Calculated properties

A neutral copper-on-selenium antisite (Cu(Se)) in CuKSe [No. 194] (24-atom cell) was studied in AM05 (remark: doubtful), where its total spin magnetic moment of the cell equals 0.450 μB and its largest single-site spin moment (m_max) equals 0.045 μB.

Within revTPSS, phosphorus incorporated on the sulfur sublattice (P(S)) in MnCd4S4Se [No. 82] (8.33% P) is found to have a total spin magnetic moment of the cell of 14 μB and a largest single-site spin moment (m_max) of 4.233 μB.

Within r²SCAN, a neutral interstitial lithium atom (Li(i)) in VMg3O4 [No. 13] (32-atom cell) (remark: doubtful) is found to have a total spin magnetic moment of the cell of 0.133 μB and a largest single-site spin moment (m_max) of 2.449 μB.

Cobalt incorporated on the magnesium sublattice (Co(Mg)) in orthorhombic magnesium silicon nitride [No. 33] (1 in 8) was studied in r²SCAN+rVV10, where its total spin magnetic moment of the cell equals 3 μB and its largest single-site spin moment (m_max) equals 2.444 μB.

Bismuth incorporated on the tin sublattice (Bi(Sn)) in Ruddlesden-Popper barium orthostannate [No. 139] (1 in 5) was studied in PBEsol, where its total spin magnetic moment of the cell equals 0.971 μB and its largest single-site spin moment (m_max) equals 0.196 μB.

Within r²SCAN+rVV10, Pt substituting for Mg in MgAl2O4 spinel [Fd-3m] (1 in 8) is found to have a total spin magnetic moment of the cell of 2 μB and a largest single-site spin moment (m_max) of 1.122 μB.

A neutral Y interstitial in Y6NiSb2 [P-62m] (27-atom cell) was studied in r²SCAN (remark: doubtful), where its total spin magnetic moment of the cell equals 7.78 μB.

Bromine incorporated on the sulfur sublattice (Br(S)) (next to 1 Pb, 3 Rb and 2 Th) in PbThRb2S4 [No. 10] (6.25% Br) was studied in r²SCAN+rVV10 (remark: doubtful: the moment doesn't fit the electron count, so bands are partly filled on this k-mesh), where its total spin magnetic moment of the cell equals 0.830 μB and its largest single-site spin moment (m_max) equals 0.078 μB.

Mn substituting for Ge in alpha-GeSe [Pnma] (1 in 16) was studied in LDA, where its total spin magnetic moment of the cell equals 5 μB and its largest single-site spin moment (m_max) equals 4.309 μB.

Silver incorporated on the copper sublattice (Ag(Cu)) in stannite copper cobalt germanium sulfide (1 in 8) was studied in LDA (remark: not the ground state), where its total spin magnetic moment of the cell equals 11.96 μB and its largest single-site spin moment (m_max) equals 2.146 μB.

Within r²SCAN+D3(BJ)-ATM, hafnium incorporated on the tantalum sublattice (Hf(Ta)) in NbTaK2O6 [No. 8] (1 in 4) (remark: doubtful: the moment doesn't fit the electron count, so bands are partly filled on this k-mesh) is found to have a total spin magnetic moment of the cell of 0.554 μB and a largest single-site spin moment (m_max) of 0.042 μB.

Within r²SCAN+rVV10, Br substituting for Cl (2-fold site) in KMnCl3 [I4/mcm] (1 in 24) is found to have a total spin magnetic moment of the cell of 0.000 μB and a largest single-site spin moment (m_max) of 4.489 μB.

Within HSE06, aluminum incorporated on the manganese sublattice (Al(Mn)) in pyrolusite (manganese dioxide) (1 in 8) is found to have a total spin magnetic moment of the cell of 2.001 μB and a largest single-site spin moment (m_max) of 2.544 μB.

Hafnium incorporated on the niobium sublattice (Hf(Nb)) (3-fold site) in Nb4Ba5O15 [No. 164] (1 in 4) was studied in MN15-L, where its total spin magnetic moment of the cell equals 1 μB and its largest single-site spin moment (m_max) equals 0.336 μB.

N substituting for O (next to 1 Cr) in In2CrTeO8 [Cmmm] (1 in 16) was studied in SCAN+rVV10, where its total spin magnetic moment of the cell equals 3 μB and its largest single-site spin moment (m_max) equals 2.111 μB.

Selenium incorporated on the phosphorus sublattice (Se(P)) in PtCs2P2 [No. 15] (1 in 12) was studied in PBEsol, where its total spin magnetic moment of the cell equals 1 μB and its largest single-site spin moment (m_max) equals 0.298 μB.

Within PBEsol, a neutral manganese-on-sodium antisite (Mn(Na)) (site 1 of 3) in MnNa2SiSe4 [No. 81] (32-atom cell) (remark: doubtful: the moment doesn't fit the electron count, so bands are partly filled on this k-mesh) is found to have a total spin magnetic moment of the cell of 4.378 μB and a largest single-site spin moment (m_max) of 4.105 μB.

Within PBEsol, a neutral Ra vacancy in Li2RaSiS4 [I-42m] (32-atom cell) (remark: doubtful) is found to have a total spin magnetic moment of the cell of 0.293 μB and a largest single-site spin moment (m_max) of 0.021 μB.

Manganese incorporated on the ruthenium sublattice (Mn(Ru)) in Al2Ru [No. 70] (25% Mn) was studied in PBEsol (remark: doubtful: the moment doesn't fit the electron count, so bands are partly filled on this k-mesh), where its total spin magnetic moment of the cell equals 0.826 μB and its largest single-site spin moment (m_max) equals 0.910 μB.

Cadmium incorporated on the bismuth sublattice (Cd(Bi)) in NbBiMnO5 [No. 1] (1 in 4) was studied in PBEsol, where its total spin magnetic moment of the cell equals 1 μB and its largest single-site spin moment (m_max) equals 4.087 μB.

Within PBEsol, iron incorporated on the manganese sublattice (Fe(Mn)) (site 1 of 2) in Mn3Cs2Se4 [No. 72] (1 in 12) (remark: not the ground state; doubtful: it relaxed to a cell whose proportions differ from the given one's by over 8%) is found to have a total spin magnetic moment of the cell of 57.77 μB and a largest single-site spin moment (m_max) of 4.296 μB.

Within LDA, tellurium incorporated on the iodine sublattice (Te(I)) in NaICl2 [No. 166] (1 in 7) is found to have a total spin magnetic moment of the cell of 1 μB and a largest single-site spin moment (m_max) of 0.335 μB.

Within r²SCAN, nitrogen incorporated on the oxygen sublattice (N(O)) (next to 2 Al, 1 Fe and 1 Mg) in AlFeMgO4 [No. 74] (1 in 16) is found to have a total spin magnetic moment of the cell of 1 μB and a largest single-site spin moment (m_max) of 4.065 μB.

A tantalum substitutional (Ta(Ge)) in germanium [No. 164] (1 in 36) was studied in PBEsol (remark: doubtful), where its total spin magnetic moment of the cell equals 0.388 μB and its largest single-site spin moment (m_max) equals 0.214 μB.

A neutral phosphorus vacancy defect (Vac(P)) (site 2 of 2) in Al3Ga2P2Sb3 [No. 160] (40-atom cell) was studied in GAM (remark: doubtful: the moment doesn't fit the electron count, so bands are partly filled on this k-mesh), where its total spin magnetic moment of the cell equals 0.599 μB and its largest single-site spin moment (m_max) equals 0.065 μB.

Within r²SCAN+D3(BJ), a neutral arsenic vacancy defect (Vac(As)) in ZnYAsO [No. 166] (32-atom cell) (remark: doubtful: the moment doesn't fit the electron count, so bands are partly filled on this k-mesh) is found to have a total spin magnetic moment of the cell of 0.556 μB and a largest single-site spin moment (m_max) of 0.051 μB.

A neutral bismuth-on-tellurium antisite (Bi(Te)) (site 3 of 4) in Bi2MnTe4 [No. 2] (28-atom cell) was studied in r²SCAN (remark: not the ground state), where its total spin magnetic moment of the cell equals 19 μB and its largest single-site spin moment (m_max) equals 4.544 μB.

Indium incorporated on the copper sublattice (In(Cu)) (site 2 of 2) in Cu2CaSrF8 [No. 82] (1 in 8) was studied in r²SCAN, where its total spin magnetic moment of the cell equals 6 μB and its largest single-site spin moment (m_max) equals 0.778 μB.

Germanium incorporated on the bismuth sublattice (Ge(Bi)) in BiNiLaBaO6 [No. 8] (1 in 4) was studied in r²SCAN (remark: doubtful), where its total spin magnetic moment of the cell equals 3 μB and its largest single-site spin moment (m_max) equals 1.510 μB.

Within HISS, Ir2Fe25 [No. 160] (far pair) (remark: doubtful) is found to have a total spin magnetic moment of the cell of 74.49 μB.

Within HSE06, a neutral boron-on-manganese antisite (B(Mn)) in MnTaB4 [No. 191] (48-atom cell) (remark: doubtful) is found to have a total spin magnetic moment of the cell of 1.655 μB.

Arsenic incorporated on the magnesium sublattice (As(Mg)) in bridgmanite (magnesium metasilicate) (1 in 8) was studied in r²SCAN, where its total spin magnetic moment of the cell equals 1 μB and its largest single-site spin moment (m_max) equals 0.290 μB.